First-principles data

trigonal Pt2S3Se3Zr (space group P3m1) (at 2 GPa) was studied in DFT (r2SCAN), where its density of states within about 0.2 eV of the Fermi level equals 0.092 states/eV per atom. MgRhZn (space group I4mm) was studied in DFT (PBEsol), where its density of states within about 0.2 eV of the Fermi level equals 0.263 states/eV per atom, its mean Fermi velocity equals 7.453 10⁵ m/s, its shear modulus (Hill average) equals 54.39 GPa, its Young's modulus (Hill average) equals 137.9 GPa, its elastic constant C11 equals 170.6 GPa and its elastic constant C12 equals 87.52 GPa. Within WC, trigonal Ge2Sn (space group P-3m1) (+1% biaxial strain in the (0001) plane) is found to have a density of states within about 0.2 eV of the Fermi level of 0.069 states/eV per atom. Within rev-vdW-DF2, monoclinic CN2Nb2Ti (space group Cm) is found to have a density of states within about 0.2 eV of the Fermi level of 0.611 states/eV per atom. HfTiTaSn (space group P4mm) was studied in SOGGA, where its density of states within about 0.2 eV of the Fermi level equals 0.666 states/eV per atom and its mean Fermi velocity equals 3.774 10⁵ m/s. rhombohedral GaLaPdSn (space group R3m) was studied in hybrid DFT (HSE06), where its density of states within about 0.2 eV of the Fermi level equals 0.378 states/eV per atom and its mean Fermi velocity equals 6.812 10⁵ m/s. Within DFT (r2SCAN), MgVGe (space group P4/nmm) is found to have a density of states within about 0.2 eV of the Fermi level of 0.528 states/eV per atom. Within r2SCAN+SOC, tetragonal LaPd2Ti (space group P4/mmm) (on the lattice of LaScPd2) is found to have a density of states within about 0.2 eV of the Fermi level of 1.090 states/eV per atom. ScZrSnN (space group P-6m2) (on the lattice of ScTiSnN) was studied in DFT (r2SCAN), where its density of states within about 0.2 eV of the Fermi level equals 0.291 states/eV per atom. Within hybrid DFT (HSE06), cubic C2GeSc6Si (space group Fm-3m) (-0.8% biaxial strain in the (001) plane) is found to have a density of states within about 0.2 eV of the Fermi level of 0.378 states/eV per atom, an energy relative to the unstrained cell of 2.070 meV/atom and a mean in-plane stress, positive in tension of -2.472 GPa. Within HISS, Ca3Zn2Ga (space group P4/mmm) (+1% biaxial strain in the (100) plane) is found to have a density of states within about 0.2 eV of the Fermi level of 0.469 states/eV per atom. tetragonal CrNTa (space group P4/nmm) (on the lattice of ZrCrN) was studied in SCAN, where its density of states within about 0.2 eV of the Fermi level equals 0.404 states/eV per atom. Within DFT-LDA, tetragonal Ag4BCu2Sc2 (space group I4/mmm) (on the lattice of Sc2Rh4Cu2B) is found to have a density of states within about 0.2 eV of the Fermi level of 0.678 states/eV per atom. TaAu2 (space group I4/mmm) (on the lattice of HfAu2) was studied in r2SCAN+rVV10, where its density of states within about 0.2 eV of the Fermi level equals 0.766 states/eV per atom and its mean Fermi velocity equals 3.843 10⁵ m/s. La2InSi (space group P4/mmm) (on the lattice of La2InGa) was studied in v2-sregTM, where its density of states within about 0.2 eV of the Fermi level equals 0.956 states/eV per atom. Within DFT-LDA, tetragonal Cd2La3Zn (space group P4/mmm) is found to have a density of states within about 0.2 eV of the Fermi level of 0.969 states/eV per atom. orthorhombic NbVW2 (space group Cmmm) was studied in DFT-LDA, where its density of states within about 0.2 eV of the Fermi level equals 0.708 states/eV per atom and its mean Fermi velocity equals 5.424 10⁵ m/s. SrLiIn4Pd2 (space group Immm) was studied in DFT (r2SCAN), where its density of states within about 0.2 eV of the Fermi level equals 0.405 states/eV per atom. tetragonal Ni4W (space group I4/m) (+1% uniaxial strain along [100]) was studied in DFT (r2SCAN), where its density of states within about 0.2 eV of the Fermi level equals 0.864 states/eV per atom, its energy relative to the unstrained cell equals 0.639 meV/atom and its uniaxial stress, positive in tension equals 1.932 GPa. Measurements on unstrained FeO3Sr (perovskite, Pm-3m) find an ordered moment of 2.7 μB (for Fe, 77 K, helical spin structure). Within DFT (PBEsol), cubic perovskite FeO3Sr (+3% biaxial strain in the (110) plane, other dimensions held) is found to have a density of states within about 0.2 eV of the Fermi level of 0.226 states/eV per atom, a spin polarisation near the Fermi level of -25.31 %, a largest spin moment on one atom of 2.782 μB, an energy relative to the unstrained cell of 24.23 meV/atom and a mean in-plane stress, positive in tension of 11.04 GPa. Within TM, trigonal SnTe4Ti (space group P3m1) (+0.75% biaxial strain in the (0001) plane) is found to have a density of states within about 0.2 eV of the Fermi level of 0.488 states/eV per atom. monoclinic Fe9Ge (space group C2/m) (at 20 GPa) was studied in DFT (PBEsol), where its density of states within about 0.2 eV of the Fermi level equals 0.921 states/eV per atom, its spin polarisation near the Fermi level equals 13.30 % and its largest spin moment on one atom equals 2.177 μB. hexagonal C4VW3 (space group P-6m2) was studied in DFT (PBEsol), where its density of states within about 0.2 eV of the Fermi level equals 0.388 states/eV per atom, its shear modulus (Hill average) equals 243.2 GPa, its Young's modulus (Hill average) equals 600.6 GPa, its elastic constant C11 equals 660.1 GPa, its elastic constant C12 equals 240.6 GPa and its elastic constant C13 equals 174.3 GPa. hexagonal InPd2Sr (space group P63/mmc) (+1% uniaxial strain along [11-20]) was studied in HSEsol, where its density of states within about 0.2 eV of the Fermi level equals 0.370 states/eV per atom, its energy relative to the unstrained cell equals 0.990 meV/atom and its uniaxial stress, positive in tension equals 1.355 GPa.